First-principles data

TiIn2 (Cmmm, #65)
functional: r²SCAN
average volume of titanium atoms by Bader partitioning: 13.9 Å³
average volume of indium atoms by Bader partitioning: 23.4 Å³

Zr2ZnIn5 (Pbam)
functional: r²SCAN
average volume of zirconium atoms by Bader partitioning: 17.2 Å³
average volume of zinc atoms by Bader partitioning: 18.3 Å³
average volume of indium atoms by Bader partitioning: 23.3 Å³

ordered ScIn0.25Al0.75 (Pmma, #51)
functional: r²SCAN
average volume of scandium atoms by Bader partitioning: 13.0 Å³
average volume of indium atoms by Bader partitioning: 29.5 Å³
average volume of aluminum atoms by Bader partitioning: 26.3 Å³

EuMg2Al2N4 (Cm, #8)
functional: r²SCAN
average volume of europium atoms by Bader partitioning: 17.8 Å³
average volume of magnesium atoms by Bader partitioning: 5.1 Å³
average volume of aluminum atoms by Bader partitioning: 4.0 Å³
average volume of nitrogen atoms by Bader partitioning: 18.6 Å³

Y3Pt7Cu2 (R-3m, #166)
functional: r²SCAN
average volume of yttrium atoms by Bader partitioning: 15.0 Å³
average volume of platinum atoms by Bader partitioning: 20.4 Å³
average volume of copper atoms by Bader partitioning: 12.4 Å³

Mg5Cu3 (P4/mmm, #123)
functional: r²SCAN
average volume of magnesium atoms by Bader partitioning: 8.2 Å³
average volume of copper atoms by Bader partitioning: 31.3 Å³

SrZrTe4 (Cmcm, #63)
functional: r2SCAN+rVV10
average volume of strontium atoms by Bader partitioning: 21.1 Å³
average volume of zirconium atoms by Bader partitioning: 15.0 Å³
average volume of tellurium atoms by Bader partitioning: 40.4 Å³

Sr6Ag2Zn (Fmmm, #69)
functional: r²SCAN
average volume of strontium atoms by Bader partitioning: 32.0 Å³
average volume of silver atoms by Bader partitioning: 48.8 Å³
average volume of zinc atoms by Bader partitioning: 49.4 Å³

RbBi(SeO4)2 (R-3, #148)
functional: r²SCAN
average volume of rubidium atoms by Bader partitioning: 26.6 Å³
average volume of bismuth atoms by Bader partitioning: 17.9 Å³
average volume of selenium atoms by Bader partitioning: 8.6 Å³
average volume of oxygen atoms by Bader partitioning: 17.5 Å³

Ti8WBi2 (C2/m, #12)
functional: r²SCAN
average volume of titanium atoms by Bader partitioning: 14.2 Å³
average volume of tungsten atoms by Bader partitioning: 28.9 Å³
average volume of bismuth atoms by Bader partitioning: 31.8 Å³

PdAu15 (P-6m2)
functional: r²SCAN
average volume of palladium atoms by Bader partitioning: 15.6 Å³
average volume of gold atoms by Bader partitioning: 17.5 Å³

C7H4N2O2S2 (P21/c, #14)
functional: r2SCAN+rVV10
average volume of carbon atoms by Bader partitioning: 9.7 Å³
average volume of hydrogen atoms by Bader partitioning: 5.1 Å³
average volume of oxygen atoms by Bader partitioning: 16.9 Å³
average volume of nitrogen atoms by Bader partitioning: 10.3 Å³
average volume of sulfur atoms by Bader partitioning: 26.8 Å³